We ran RPBE ΔSCF on r2SCAN+rVV10 geometries on an O atom (in C5H7O2; bonded to C, and to 3 W of the surface) of the adsorbed product of the step Cu(acac)2 → Cu(acac)* + acac* on bare W(110) (coverage 0.88 per nm²) (remark: not checked against measurements; the product may have lower forms) and found that its core-level O 1s binding-energy shift (relative to O bonded to 2 H in gaseous H2O, after adding the adsorbate-free surface's work function) is -3.05 eV.
When an O atom (neighbours Zn at 1.91 Å (which has 2 O), Zn at 2.00 Å (4 O), Zn at 2.09 Å (4 O), In at 2.24 Å (6 O); 2.84 Å from the defect) at an O vacancy (charge 0; the missing O was bonded to 1 In and 3 Zn; nearest metals Zn at 1.3 Å, Zn at 1.5 Å, Zn at 2.1 Å, In at 2.6 Å and In at 3.4 Å) in amorphous ternary oxide containing indium and zinc in a mole ratio of 1 to 5 is calculated with LAK ΔSCF on r2SCAN geometries (remark: not checked against measurements; a learned potential made the glass; includes a lasting rearrangement of the glass), the core-level O 1s binding-energy shift (relative to its element's mean in the defect-free film) is 0.20 eV.
When La on Zr's site in ZrSiO4 [I41/amd] (charge -1, atom: O with 1 Si at 1.60 Å, 1 Zr at 2.16 Å and 1 La at 2.32 Å, 2.3 Å from the defect) is calculated with HSE06 ΔSCF on r2SCAN geometries (remark: such values missed their lab check), the core-level O 1s binding-energy shift (relative to the perfect crystal) is -0.66 eV.
When an O atom (neighbours Zn at 1.90 Å (which has 4 O), Zn at 1.93 Å (3 O), Zn at 1.98 Å (2 O); 2.61 Å from the defect) at an O vacancy with one H 2.9 Å away (charge -1; as H on metal; the missing O was bonded to 1 Ga and 3 Zn; the metals nearest to the vacant site are Zn at 1.7 Å, Ga at 1.7 Å, Zn at 1.7 Å, Zn at 2.6 Å and Zn at 2.9 Å) in amorphous multicomponent oxide with In, Ga and Zn cations in a mole ratio of 1:3:6 is calculated with HSE06 ΔSCF on r2SCAN geometries (remark: not checked against measurements; a learned potential made the glass; metals trap two of the electrons, and in HSE06 such forms are almost never as stable as charge +1; without the cell's charged background, about 0.2 eV higher per unit of positive charge), the core-level O 1s binding-energy shift (relative to its element's mean in the defect-free film) is -1.17 eV.
When an O atom (of a hydroxyl; neighbours In at 2.21 Å (which has 6 O), In at 2.22 Å (6 O), Ga at 2.23 Å (5 O); H at 0.965 Å; 0.96 Å from the defect) at interstitial H (charge +1; as a hydroxyl; nearest metals Ga at 2.6 Å, In at 2.7 Å, In at 2.7 Å, Ga at 3.0 Å and Zn at 3.4 Å) in amorphous InGaZnO4 is calculated with r2SCAN ΔSCF (remark: a learned potential made the glass; includes a lasting rearrangement of the glass; without the cell's charged background, about 0.2 eV higher per unit of positive charge), the core-level O 1s binding-energy shift (relative to its element's mean in the defect-free film) is 1.10 eV.
When an O atom (of a hydroxyl; neighbours Ga at 1.92 Å (which has 4 O), In at 2.24 Å (5 O), In at 2.27 Å (6 O); H at 1.041 Å; 1.04 Å from the defect) at interstitial H (charge -1; as a hydroxyl; nearest metals Ga at 2.3 Å, Zn at 2.5 Å, In at 2.6 Å, In at 2.8 Å and Zn at 2.8 Å) in amorphous In-Ga-Zn oxide (In:Ga:Zn = 3:1:2) is calculated with LAK ΔSCF on r2SCAN geometries (remark: a learned potential made the glass; it may ionize in a larger cell; metals trap two of the electrons, and in HSE06 such forms are almost never as stable as charge +1; without the cell's charged background, about 0.2 eV higher per unit of positive charge), the core-level O 1s binding-energy shift (relative to its element's mean in the defect-free film) is 1.14 eV.
When an O atom (bonded to 2 Si at 1.60 to 1.70 Å with an angle of 132°; 3.4 Å from the defect's centre; 1.7 Å into the Si0.5Ge0.5 from the interface) at interstitial H (charge -1; 3.3 Å into the Si0.5Ge0.5 from the interface) in a stack of SiO₂-capped Si₀.₅Ge₀.₅(001) pseudomorphically strained to silicon is calculated with r2SCAN ΔSCF on HSE06 geometries (remark: atoms' shifts narrowly missed their lab check; one small model of the interface; the alloy is an ordered stand-in; includes this model's interface dipole), the core-level O 1s binding-energy shift (relative to the mean line inside the amorphous SiO2 without the defect) is -2.70 eV.
When an O atom (bonded to 1 H at 0.96 Å and 2 Hf at 2.13 Å; bonded to the added H; 1.6 Å into the amorphous HfO2 from the interface) at an O vacancy with added H (charge +3; 0.9 Å into the amorphous HfO2 from the interface) in a stack of HfO₂ (amorphous) on WSe₂ (monolayer) is calculated with PBEsol ΔSCF on HSE06+D3(BJ) geometries (remark: atoms' shifts narrowly missed their lab check; one small model of the interface; includes a wider rearrangement of the stack; an unsure alignment; atoms move off their sites; the passivant doesn't stay bonded at the defect), the core-level O 1s binding-energy shift (relative to the same atom without the defect) is 2.65 eV, the initial-state part of the O 1s shift (relative to the same atom without the defect) is 1.90 eV and the final-state (screening) part of the O 1s shift (relative to the same atom without the defect) is 0.75 eV.
We ran HSE06 ΔSCF on an O atom (bonded to 2 Si at 1.66 to 1.67 Å with an angle of 130°; bonded to the added Si; 0.4 Å into the amorphous HfO2 from the SiO2/HfO2 interface nearest the channel's lower face) at Si on Hf's site (charge 0; 1.9 Å into the amorphous HfO2 from the SiO2/HfO2 interface nearest the channel's lower face) in a stack of HfO₂/SiO₂/Si(001) (remark: atoms' shifts narrowly missed their lab check; one small model of the interface; includes a wider rearrangement of the stack) and found that its core-level O 1s binding-energy shift (relative to the same atom without the defect) is 1.43 eV.
When an O atom (of a hydroxyl; neighbours Ga at 2.09 Å (which has 6 O), In at 2.14 Å (4 O), In at 2.26 Å (6 O); H at 0.990 Å; 0.99 Å from the defect) at two interstitial H from a split H2 (charge 0; as one H on metal and a hydroxyl; the metals nearest to either H are In at 1.8 Å, Ga at 2.6 Å, In at 2.7 Å, In at 2.7 Å and In at 2.8 Å) in amorphous ternary oxide containing indium and gallium in a mole ratio of 2 to 1 is calculated with r2SCAN ΔSCF (remark: a learned potential made the glass), the core-level O 1s binding-energy shift (relative to its element's mean in the defect-free film) is 1.77 eV.
When an O atom (of a hydroxyl; neighbours Ga at 1.87 Å (which has 4 O), In at 2.20 Å (5 O); H at 0.975 Å; 0.97 Å from the defect) at interstitial H (charge +1; as a hydroxyl; nearest metals Ga at 2.4 Å, In at 2.6 Å, Ga at 2.7 Å, Zn at 2.9 Å and Ga at 3.2 Å) in amorphous multicomponent oxide with In, Ga and Zn cations in a mole ratio of 1:3:2 is calculated with LAK ΔSCF on r2SCAN geometries (remark: a learned potential made the glass; without the cell's charged background, about 0.2 eV higher per unit of positive charge), the core-level O 1s binding-energy shift (relative to its element's mean in the defect-free film) is 1.77 eV.
When an O atom (neighbours Ga at 1.84 Å (which has 4 O), Zn at 1.98 Å (4 O), Zn at 2.06 Å (4 O), Zn at 2.09 Å (4 O); 3.83 Å from the defect) at interstitial H (charge -1; as H on metal; nearest metals Zn at 1.6 Å, Zn at 1.7 Å, Ga at 3.3 Å, Zn at 3.4 Å and Zn at 3.5 Å) in amorphous ternary oxide containing gallium and zinc in a mole ratio of 1 to 5 is calculated with r2SCAN ΔSCF (remark: not checked against measurements; a learned potential made the glass; usually not the lowest form at this charge; includes a lasting rearrangement of the glass; without the cell's charged background, about 0.2 eV higher per unit of positive charge), the core-level O 1s binding-energy shift (relative to its element's mean in the defect-free film) is 0.42 eV.
When an O atom (neighbours In at 2.07 Å (which has 5 O), In at 2.13 Å (5 O), In at 2.17 Å (5 O), In at 2.42 Å (6 O); 3.99 Å from the defect) at an O vacancy (charge +2; the missing O was bonded to 2 In and 1 Zn; nearest metals Zn at 1.5 Å, In at 2.1 Å, Zn at 2.7 Å, In at 2.9 Å and Zn at 3.1 Å) in amorphous ternary oxide containing indium and zinc in a mole ratio of 2 to 1 is calculated with HSE06 ΔSCF on r2SCAN geometries (remark: not checked against measurements; a learned potential made the glass; without the cell's charged background, about 0.2 eV higher per unit of positive charge), the core-level O 1s binding-energy shift (relative to its element's mean in the defect-free film) is -0.18 eV.
We ran r2SCAN ΔSCF on r2SCAN+rVV10 geometries on an O atom (bonded to H and C, and to 2 Mo of the surface) of intact adsorbed tBuOH on bare Mo(110) (coverage 0.89 per nm²) (remark: not checked against measurements) and found that its core-level O 1s binding-energy shift (relative to O bonded to H and C in gaseous tBuOH, after adding the adsorbate-free surface's work function) is -0.23 eV, its initial-state part of the O 1s shift (relative to O bonded to H and C in gaseous tBuOH, after adding the adsorbate-free surface's work function) is 3.28 eV and its final-state (screening) part of the O 1s shift (relative to O bonded to H and C in gaseous tBuOH, after adding the adsorbate-free surface's work function) is -3.51 eV.
When B replacing Si paired with P replacing Si in hafnon (hafnium orthosilicate) (charge 0, atom: O with 1 P at 1.54 Å and 2 Hf at 2.22 to 2.32 Å, 1.5 Å from the defect) is calculated with r2SCAN ΔSCF (remark: such values missed their lab check), the core-level O 1s binding-energy shift (relative to the perfect crystal) is 1.19 eV, the initial-state part of the O 1s shift (relative to the perfect crystal) is 1.02 eV and the final-state (screening) part of the O 1s shift (relative to the perfect crystal) is 0.17 eV.
When an O atom (bonded to H, and to Ta of the surface) of intact adsorbed OH on bare, distorted (100) surface of cubic TaN (θ = 0.65 nm⁻²) is calculated with RPBE ΔSCF on r2SCAN+rVV10 geometries (remark: not checked against measurements; the thin slab distorts; the surface is metastable, as it has a lower form; the slab is probably too thin, so it may be 0.4 eV off), the core-level O 1s binding-energy shift (relative to O bonded to 2 H in gaseous H2O, after adding the adsorbate-free surface's work function) is -5.36 eV.